Simulation summary

GGA-PBE predicts that WC-type NbN in P-6m2 (-0.75% biaxial strain in the (11-20) plane) has a wavenumber of the lowest-lying optical phonon at the Brillouin zone centre (negative if imaginary) of 513.3 cm^-1.
GGA-PBEsol gives an atomically thin sheet of MoWS<sub>4</sub> (+6% biaxial strain in its plane) a wavenumber of the lowest-lying optical phonon at the Brillouin zone centre (negative if imaginary) of 128.5 cm^-1.